Calculated properties

iridium (Ir) in #225, step running along the [011] direction on the (100) facet, unreconstructed, one layer high, from the vicinal (7 -1 1) surface with terraces 9.5 Å wide by DFT (PBEsol) (remark: such dipoles came out smaller than the few measured ones) => step-induced dipole moment μ per edge repeat (μ > 0 lowers the work function) 0.122 D